Simulation summary

DFT (r2SCAN) predicts that 3C-SiC (F-43m) with V on 3.12% of the Si sites (1.5×10²¹ cm⁻³) (periodic array of neutral dopants, at the undoped r2SCAN lattice, site symmetry -42m, no spin-orbit coupling) (remark: not checked against measurements; another form is close in energy, and other methods may prefer it) has a mean energy of the minority-spin V d level in the conduction band (above the valence band edge) of 3.23 eV, a bottom of the minority-spin V d level in the conduction band (above the valence band edge) of 2.39 eV, a top of the minority-spin V d level in the conduction band (above the valence band edge) of 4.11 eV, a filling of the minority-spin V d level in the conduction band of 0.0 % and a share on V of the minority-spin V d level in the conduction band of 58 %.